Within r²SCAN+rVV10, the etch step CF3I(g) → CF3 (on 1 O) + I (on 1 Al), with the surface's O-Al and O-Al formed, and O-Al parted (CF3I breaking its C-I bond) on amorphous-phase Al$_2$O$_3$ with a clean, unfunctionalized surface (computational cell spanning 1.11 nm² in the surface plane) (remark: one patch of a glass that a learned potential made; charges from the smooth valence density) is found to have a Σq_Bader (gas-derived atoms, TS) of 0.01 e and a net Bader charge on the atoms originating from the gas, with the products adsorbed of -0.21 e.